{"compound": "orthorhombic GdTe3", "space_group": "Cmcm, No. 63", "method": "r2SCAN+rVV10", "remark": "without scattering by electrons or spins; metallic, and in good metals electrons carry most of the heat; the lattice part leaves out scattering by electrons, so may be too high", "electronic thermal conductivity by Wiedemann Franz at 300 K (PBEsol) [W/(m K)]": 56.00, "lattice thermal conductivity along a at 300 K by the Boltzmann equation in r2SCAN [W/(m K)]": 4.99, "lattice thermal conductivity along b at 300 K by the Boltzmann equation in r2SCAN [W/(m K)]": 0.60, "lattice thermal conductivity along c at 300 K by the Boltzmann equation in r2SCAN [W/(m K)]": 5.10, "mean lattice thermal conductivity with one isotope of each element at 300 K by the Boltzmann equation in r2SCAN [W/(m K)]": 3.68, "lattice thermal conductivity in its best direction at 300 K by the Boltzmann equation in r2SCAN [W/(m K)]": 5.10}
{"compound": "tetragonal Al2Y4O", "space_group": "I4/mmm, No. 139", "method": "Boltzmann equation in r2SCAN", "remark": "without scattering by electrons; metallic, and in good metals electrons carry most of the heat; the lattice part leaves out scattering by electrons, so may be too high", "electronic thermal conductivity by Wiedemann Franz at 300 K (PBEsol) [W/(m K)]": 8.30, "ratio of the best direction's lattice thermal conductivity to the worst's at 300 K by the Boltzmann equation in r2SCAN": 2.83, "lattice thermal conductivity in its worst direction at 300 K by the Boltzmann equation in r2SCAN [W/(m K)]": 1.18, "mean lattice thermal conductivity at 300 K by the Boltzmann equation in r2SCAN [W/(m K)]": 2.61, "mean lattice thermal conductivity in r2SCAN at 300 K in grains of 20 nm [W/(m K)]": 1.16}
{"compound": "Y2GaP", "space_group": "Cmcm", "method": "Boltzmann equation in the hybrid HSE06", "remark": "without scattering by electrons; metallic, and in good metals electrons carry most of the heat; the lattice part leaves out scattering by electrons, so may be too high", "electronic thermal conductivity by Wiedemann Franz at 300 K (r2SCAN) [W/(m K)]": 19.00, "ratio of the best direction's lattice thermal conductivity to the worst's at 300 K by the Boltzmann equation in HSE06": 3.03, "lattice thermal conductivity in its worst direction at 300 K by the Boltzmann equation in HSE06 [W/(m K)]": 4.18, "mean lattice thermal conductivity at 300 K by the Boltzmann equation in HSE06 [W/(m K)]": 9.10}
{"compound": "rhombohedral CuGeAsTe", "space_group": "R3m, No. 160", "method": "DFT-r2SCAN", "remark": "without scattering by electrons; metallic, and in good metals electrons carry most of the heat; the lattice part leaves out scattering by electrons, so may be too high", "electronic thermal conductivity by Wiedemann Franz at 300 K [W/(m K)]": 15.00, "lattice thermal conductivity along a at 300 K by the Boltzmann equation in r2SCAN [W/(m K)]": 13.00, "lattice thermal conductivity along b at 300 K by the Boltzmann equation in r2SCAN [W/(m K)]": 13.00, "lattice thermal conductivity along c at 300 K by the Boltzmann equation in r2SCAN [W/(m K)]": 12.32, "mean lattice thermal conductivity with one isotope of each element at 300 K by the Boltzmann equation in r2SCAN [W/(m K)]": 13.14, "lattice thermal conductivity in its best direction at 300 K by the Boltzmann equation in r2SCAN [W/(m K)]": 13.00}
{"compound": "AlHf2N MAX phase", "method": "Boltzmann equation in r2SCAN", "remark": "without scattering by electrons; metallic, and in good metals electrons carry most of the heat; the lattice part leaves out scattering by electrons, so may be too high", "electronic thermal conductivity by Wiedemann Franz at 300 K (r2SCAN) [W/(m K)]": 40.00, "ratio of the best direction's lattice thermal conductivity to the worst's at 300 K by the Boltzmann equation in r2SCAN": 1.73, "lattice thermal conductivity in its worst direction at 300 K by the Boltzmann equation in r2SCAN [W/(m K)]": 16.17, "mean lattice thermal conductivity in r2SCAN at 300 K [W/(m K)]": 24.1}
{"compound": "hexagonal W2N", "space_group": "P63/mmc, No. 194", "method": "Boltzmann equation in r2SCAN+rVV10", "remark": "without scattering by electrons; metallic, and in good metals electrons carry most of the heat; the lattice part leaves out scattering by electrons, so may be too high", "electronic thermal conductivity by Wiedemann Franz at 300 K (r2SCAN) [W/(m K)]": 33.00, "ratio of the best direction's lattice thermal conductivity to the worst's at 300 K by the Boltzmann equation in r2SCAN": 3.48, "lattice thermal conductivity in its worst direction at 300 K by the Boltzmann equation in r2SCAN [W/(m K)]": 48.64, "mean lattice thermal conductivity at 300 K by the Boltzmann equation in r2SCAN [W/(m K)]": 129.05, "mean lattice thermal conductivity in r2SCAN with dispersion forces at 300 K in grains of 20 nm [W/(m K)]": 16.96}
{"compound": "Ba3Nb2O7", "space_group": "I4/mmm", "method": "DFT-r2SCAN", "remark": "without scattering by electrons; metallic, and in good metals electrons carry most of the heat; the lattice part leaves out scattering by electrons, so may be too high", "electronic thermal conductivity by Wiedemann Franz at 300 K [W/(m K)]": 36.00, "lattice thermal conductivity along a at 300 K by the Boltzmann equation in r2SCAN [W/(m K)]": 7.10, "lattice thermal conductivity along b at 300 K by the Boltzmann equation in r2SCAN [W/(m K)]": 7.10, "lattice thermal conductivity along c at 300 K by the Boltzmann equation in r2SCAN [W/(m K)]": 3.51, "mean lattice thermal conductivity with one isotope of each element at 300 K by the Boltzmann equation in r2SCAN [W/(m K)]": 5.92, "lattice thermal conductivity in its best direction at 300 K by the Boltzmann equation in r2SCAN [W/(m K)]": 7.10}
{"compound": "hexagonal InMg2N", "space_group": "P63/mmc, No. 194", "method": "DFT-HSE06", "remark": "without scattering by electrons; metallic, and in good metals electrons carry most of the heat; the lattice part leaves out scattering by electrons, so may be too high", "electronic thermal conductivity by Wiedemann Franz at 300 K (r2SCAN) [W/(m K)]": 18.00, "lattice thermal conductivity along a at 300 K by the Boltzmann equation in HSE06 [W/(m K)]": 9.59, "lattice thermal conductivity along b at 300 K by the Boltzmann equation in HSE06 [W/(m K)]": 9.59, "lattice thermal conductivity along c at 300 K by the Boltzmann equation in HSE06 [W/(m K)]": 1.97, "mean lattice thermal conductivity with one isotope of each element at 300 K by the Boltzmann equation in HSE06 [W/(m K)]": 7.42, "lattice thermal conductivity in its best direction at 300 K by the Boltzmann equation in HSE06 [W/(m K)]": 9.59}